We ran harmonic transition-state theory on optB88-vdW//rev-vdW-DF2 on the bond-breaking step MoO₂I₂* → MoOI₂* + oxygen adatom on molybdenum (321) with a preadsorbed NH density of 12.6 nm⁻² (supercell area of 1.11 nm²) (remark: the same calculation in rev-vdW-DF2 missed its lab check on clean surfaces' barriers; the barrier may be too high, as the path starts above the reactants' lowest state; the layer rearranges into a higher form than its reference, and a lower one may exist; may be too fast, as any rise to the separated fragments isn't counted) and found that its log10 γ (reaction probability per gas-phase collision with the surface, no blocking by the layer, 300 °C) is 0.0.
We ran harmonic transition-state theory on RPBE//rev-vdW-DF2 on Ru(acac)3* -> Ru(acac)2* + acac* on Ru(10-15), NH precoverage 5.9 per nm² (1.69 nm² cell, acac: acetylacetonate) (remark: the layer rearranges into a higher form than its reference, and a lower one may exist; the search may have missed a lower arrangement of the layer; may be too fast, as any rise to the separated fragments isn't counted) and found that its log10 γ (reaction probability per gas-phase collision with the surface, no blocking by the layer, 300 °C) is -33.0.
When the bond-breaking step HCOOH* → COOH* + hydrogen adatom on iridium (211) with a preadsorbed CH₂CHCH₂ density of 1.8 nm⁻² (supercell area of 1.09 nm²) is calculated with harmonic transition-state theory on optB88-vdW//rev-vdW-DF2 (remark: the same calculation in rev-vdW-DF2 missed its lab check on clean surfaces' barriers; any barrier to entering the layer is left out), the log10 γ (reaction probability per gas-phase collision with the surface, no blocking by the layer, 300 °C) is 0.0.
We ran harmonic transition-state theory on optB88-vdW//rev-vdW-DF2 on the reaction Rh(hfac)(CO)₂* → Rh(hfac)(CO)* + CO* on Rh(111) precovered with 10.2 Si per nm² (1.57 nm² cell, hfac: hexafluoroacetylacetonate) (remark: the same calculation in rev-vdW-DF2 missed its lab check on clean surfaces' barriers; the barrier may be too high, as the path starts above the reactants' lowest state; may be too fast, as any rise to the separated fragments isn't counted) and found that its log10 of the reactive sticking probability at 300 °C is 0.0.
When the reaction AlH3(N(CH3)3)* → AlH3* + N(CH3)3* on Al-terminated θ-CuAl2(001) precovered with 2.2 hfac per nm² (1.83 nm² cell, hfac: hexafluoroacetylacetonate) is calculated with harmonic transition-state theory on RPBE//rev-vdW-DF2 (remark: the layer has a lower arrangement that the search missed; the surface itself rearranges; counts from the reactant's rearranged layer; the search may have missed a lower arrangement of the layer; no saddle, and the path may rise further; may be too fast, as any rise to the separated fragments isn't counted), the log10 γ (reaction probability per gas-phase collision with the surface, no blocking by the layer, 300 °C) is -3.9.
When the reaction Rh(CH2CHCH2)(CO)2* → Rh(CH2CCH2)(CO)2* + H* on Si-terminated MnP-type RhSi(011) (axes b < a < c) precovered with 7.6 CH3 per nm² (1.58 nm² cell) is calculated with harmonic transition-state theory on RPBE//rev-vdW-DF2 (remark: the barrier may be far too high, as the path may not begin at the reactant's lowest pose; the layer rearranges into a higher form than its reference, and a lower one may exist; the search may have missed a lower arrangement of the layer; the barrier may be too low, as DFT didn't follow the whole path; may be too fast, as any rise to the separated fragments isn't counted), the log10 γ (reaction probability per gas-phase collision with the surface, no blocking by the layer, 300 °C) is -42.5.
We ran harmonic transition-state theory on optB88-vdW//rev-vdW-DF2 on the reaction SiH2I2* → SiH2I* + I* on Si-terminated IrSi(011) (axes b < a < c) precovered with 8.9 Cl per nm² (1.57 nm² cell) (remark: the same calculation in rev-vdW-DF2 missed its lab check on clean surfaces' barriers; any barrier to entering the layer is left out; DFT didn't follow the whole path) and found that its log10 γ (reaction probability per gas-phase collision with the surface, no blocking by the layer, 300 °C) is -8.8.
When Al(CH₃)₂Cl* dissociation to Al(CH₃)₂* and Cl* on the Al/Sc-terminated Al₃Sc(111) surface at a preadsorbed Al coverage of 16.4 nm⁻² (supercell area of 1.16 nm²) is calculated with harmonic transition-state theory on r2SCAN+rVV10//rev-vdW-DF2 (remark: the same calculation in rev-vdW-DF2 missed its lab check on clean surfaces' barriers; the surface itself rearranges; may be too fast, as any rise to the separated fragments isn't counted), the log10 of the reactive sticking probability at 300 °C is 0.0.
We ran harmonic transition-state theory on rev-vdW-DF2 on the elementary step *SiH₂Cl₂ → *SiH₂Cl + *Cl on Si-terminated C54-TiSi₂(111) in the presence of 4.4 preadsorbed CH₃CH(CH₃)O per nm² (supercell area of 1.36 nm²) (remark: this method missed its lab check on clean surfaces' barriers; the layer has a lower arrangement that the search missed; the surface itself rearranges; counts from the reactant's rearranged layer; the top may be too high, as its layer is in a higher form than the reactant's; the search may have missed a lower arrangement of the layer; getting through the layer probably has a higher barrier) and found that its log10 γ (reaction probability per gas-phase collision with the surface, no blocking by the layer, 300 °C) is -14.0.
When the reaction Co(acac)3* → Co(CH3C(O)CHC(CH2)O)(acac)2* + H* on Co/Si-terminated CoSi(100) precovered with 5.1 Cl per nm² (1.56 nm² cell, acac: acetylacetonate) is calculated with harmonic transition-state theory on RPBE//rev-vdW-DF2 (remark: may be too fast, as any rise to the separated fragments isn't counted), the log10 γ (reaction probability per gas-phase collision with the surface, no blocking by the layer, 300 °C) is -57.8.
We ran harmonic transition-state theory on RPBE//rev-vdW-DF2 on the reaction Ni(CH₂CHCH₂)₂* → Ni(CH₂CHCH₂)(CH₂CCH₂)* + H* on Si-terminated NiSi₂(111) precovered with 2.6 N(CH₃)₂ per nm² (supercell area of 1.15 nm²) (remark: the barrier may be too low, as DFT didn't follow the whole path; may be too fast, as any rise to the separated fragments isn't counted) and found that its log10 γ (reaction probability per gas-phase collision with the surface, no blocking by the layer, 300 °C) is -18.7.
When the reaction AlI₃* → AlI₂* + I* on Al-terminated Al₃Ta(110) precovered with 8.6 CH₃O per nm² (supercell area of 1.4 nm²) is calculated with harmonic transition-state theory on rev-vdW-DF2 (remark: this method missed its lab check on clean surfaces' barriers; the layer has a lower arrangement that the search missed; the surface itself rearranges; only an estimate, as no saddle converged; may be too fast, as any rise to the separated fragments isn't counted), the log10 γ (reaction probability per gas-phase collision with the surface, no blocking by the layer, 300 °C) is -6.9.
We ran harmonic transition-state theory on RPBE//rev-vdW-DF2 on the reaction MoF₆* → MoF₅* + F* on Si-terminated Mo₃Si(110) precovered with 14.8 F per nm² (supercell area of 1.35 nm²) (remark: the layer has a lower arrangement that the search missed; the saddle has no imaginary mode on a rigid slab; the surface itself rearranges; the layer rearranges into a higher form than its reference, and a lower one may exist; may include a further rebuilding of the surface; any barrier to entering the layer is left out) and found that its log10 γ (reaction probability per gas-phase collision with the surface, no blocking by the layer, 300 °C) is -13.9.
When the reaction WCl6* → WCl5* + Cl* on Si-terminated tetragonal WSi2(112) precovered with 4.8 CH3 per nm² (1.24 nm² cell) is calculated with harmonic transition-state theory on RPBE//rev-vdW-DF2 (remark: the barrier may be too high, as the path starts above the reactants' lowest state; the layer rearranges into a higher form than its reference, and a lower one may exist; any barrier to entering the layer is left out), the log10 γ (reaction probability per gas-phase collision with the surface, no blocking by the layer, 300 °C) is -11.2.
When bond scission in NbBr₅* yielding NbBr₄* + Br* on Si-terminated NbSi₂(10-12) after adsorption of an additional 13.7 Si atoms nm⁻² (supercell area of 1.53 nm²) is calculated with harmonic transition-state theory on optB88-vdW//rev-vdW-DF2 (remark: the same calculation in rev-vdW-DF2 missed its lab check on clean surfaces' barriers; the layer has a lower arrangement that the search missed; the barrier may be too high, as the path starts above the reactants' lowest state; the surface itself rearranges; may be too fast, as any rise to the separated fragments isn't counted), the log10 of the reactive sticking probability at 300 °C is 0.0.
We ran harmonic transition-state theory on optB88-vdW//rev-vdW-DF2 on the reaction SiH₂I₂* → SiH₂I* + I* on Si-terminated CoSi₂(111) precovered with 3.6 CO per nm² (supercell area of 1.12 nm²) (remark: the same calculation in rev-vdW-DF2 missed its lab check on clean surfaces' barriers; any barrier to entering the layer is left out) and found that its log10 γ (reaction probability per gas-phase collision with the surface, no blocking by the layer, 300 °C) is -2.6.
We ran harmonic transition-state theory on rev-vdW-DF2 on the reaction NiCp(NO)* → Ni(Cp)* + NO* on Al/Ni-terminated NiAl(110) precovered with 22.4 Ni per nm² (supercell area of 0.94 nm²) (remark: this method missed its lab check on clean surfaces' barriers; the surface itself rearranges; the layer rearranges into a higher form than its reference, and a lower one may exist; may be too fast, as any rise to the separated fragments isn't counted) and found that its log10 of the reactive sticking probability at 300 °C is 0.0.
We ran harmonic transition-state theory on RPBE//rev-vdW-DF2 on the reaction RuCp2* → Ru(Cp)* + (Cp)* on Al-terminated RuAl(100) precovered with 3.1 CH3CH(CH2)CH3 per nm² (1.61 nm² cell) (remark: DFT didn't follow the whole path; may be too fast, as any rise to the separated fragments isn't counted) and found that its log10 γ (reaction probability per gas-phase collision with the surface, no blocking by the layer, 300 °C) is -42.6.